Simulation summary

The reaction PH2* + H* → PH* + H2(g) (elimination from an adsorbed fragment; the group's H leaves with the other site's H) at neighbouring atoms of two dimers in one row (Ge-PH2 and Ge-H) on otherwise H-passivated Ge(001)-2×1 surface (2.56 nm² cell) was studied in RPBE//r2SCAN+rVV10 (remark: not checked against measurements; the path's product lies well above the lowest), where its energy change of reaction, final state = separated products equals 1.77 eV. Within rev-vdW-DF2, CF2* → CF* + F* on Rh(100) (remark: not checked against measurements) is found to have a ΔE of reaction with adsorbates at infinite separation of -0.89 eV. Within RPBE//r2SCAN+rVV10, the etch step (*Si)(*SiH)2SiH + F2(g) → (*Si)(*SiH)SiHF + *SiHF (F2 breaking the Si-Si chain bond) on Si(110), with one H on each top Si atom (1.25 nm² cell) (remark: not checked against measurements; the molecule's second half may instead land elsewhere or escape) is found to have a relative energy of the product (separated reactants = 0) of -5.83 eV. Within RPBE//rev-vdW-DF2, CH3CH(CH3)O* dissociation to CH3C(CH3)O* + H* on the Ti5Si3(0001) surface exposing both Si and Ti (remark: not checked against measurements; the program warned about an electronic state) is found to have a ΔE of reaction with adsorbates at infinite separation of -0.42 eV. Within r2SCAN+rVV10//rev-vdW-DF2, the surface reaction HfCl4* + SiCl3* → HfCl3* + SiCl4* on the Si-terminated HfSi(210) surface (axes b < c < a) (remark: this method puts whole depositions too far uphill) is found to have a ΔE of reaction with adsorbates at infinite separation of 2.19 eV. Within r2SCAN on r2SCAN+rVV10 geometries, the reaction Si-O + HCl → Si-Cl + H-O of one molecule with one Si-O bond in amorphous SiOₓ with x = 1.75 (modelled as Si40O70) (mean over 3 typical bonds) (remark: the same calculation in r2SCAN+rVV10 missed its lab check on reaction energies; the glass is a bond-switching model) is found to have an energy change on reaction, starting from the free gas and the gas-free glass (negative when favoured) of 1.29 eV. the surface reaction CHC(CF3)(O)O_ads → CF3C(O)O_ads + CH_ads over Ir(100) was studied in optB88-vdW//rev-vdW-DF2 (remark: not checked against measurements), where its ΔE of reaction with adsorbates at infinite separation equals -1.13 eV. loss of one H atom from adsorbed CHC to the surface, forming C2* and H*, on Al-terminated Ni2Al3(10-11) was studied in rev-vdW-DF2 (remark: not checked against measurements), where its ΔE of reaction with adsorbates at infinite separation equals 0.35 eV. Within r2SCAN+rVV10//rev-vdW-DF2, the elementary step Hf(NH)Cl2* → HfCl2* + NH* on HfN(100) with mixed Hf/N termination (remark: this method puts whole depositions too far uphill) is found to have a ΔE of reaction with adsorbates at infinite separation of 1.47 eV. The reaction Si-O + H2S → Si-SH + H-O of one molecule with one Si-O bond in methylated silica glass (SiCOH) with three Si atoms per methyl group (simulation cell Si30C10O55H30) (at one 1.6 Å bond picked as typical, with the attacked Si bonded to 4 O, and the leaving O to 2 Si at an angle of 145° to the bond) was studied in r2SCAN on r2SCAN+rVV10 geometries (remark: the same calculation in r2SCAN+rVV10 missed its lab check on reaction energies; the glass is a bond-switching model), where its energy change on reaction, starting from the free gas and the gas-free glass (negative when favoured) equals 1.60 eV. The etch step (*N)2(*NH)SiF + HCl(g) → (*N)(*NH)SiClF + *NH (HCl breaking the Si-N back bond (to *N)) on a-Si3N4 surface model with 4.3 NH2 sites and 4.3 NH sites per nm² (at the Si that starts bonded to F at 1.61, N at 1.70, N at 1.78 and N at 1.82 Å, whose 1.78 Å bond breaks, 1.16 nm² cell) was studied in rev-vdW-DF2//r2SCAN+rVV10 (remark: not checked against measurements; its edge-sharing tetrahedra may be unusually reactive; one patch of a glass that a learned potential made; one site of one small amorphous model; the surface is metastable, as it has a lower form), where its relative energy of the product (separated reactants = 0) equals -0.68 eV. the dissociation of adsorbed SiClCH3 into adsorbed SiCH3 and Cl on Si/Ti-terminated C54 TiSi2(131) (a < b < c setting) was studied in r2SCAN+rVV10//rev-vdW-DF2 (remark: not checked against measurements), where its ΔE of reaction with adsorbates at infinite separation equals -1.12 eV. HCOOH* dissociation to COOH* + H* on CH2CHCHCH2/Mo(110) with 1.8 CH2CHCHCH2 species/nm² (1.12 nm² cell) was studied in optB88-vdW//rev-vdW-DF2 (remark: not checked against measurements; the layer has a lower arrangement that the search missed), where its ΔE of reaction with adsorbates at infinite separation equals -0.57 eV. CH3NH2* → CH3NH* + H* on D0₂₃-ZrAl3(110), Al-terminated was studied in optB88-vdW//rev-vdW-DF2 (remark: not checked against measurements), where its ΔE of reaction with adsorbates at infinite separation equals -0.82 eV. the elementary step Pt(CH2CHCH2)* + * → Pt* + CH2CHCH2* on Pt(111) was studied in r2SCAN+rVV10//rev-vdW-DF2 (remark: this method puts whole depositions too far uphill), where its ΔE of reaction with adsorbates at infinite separation equals 0.28 eV. The reaction Si-O + HCl → Si-Cl + H-O of one molecule with one Si-O bond in borosilicate glass (Si30B8O72 model, Si:B = 15:4) (mean over 3 typical bonds) was studied in rev-vdW-DF2 on r2SCAN+rVV10 geometries (remark: the same calculation in r2SCAN+rVV10 missed its lab check on reaction energies; the glass is a bond-switching model), where its energy change on reaction, starting from the free gas and the gas-free glass (negative when favoured) equals 0.91 eV.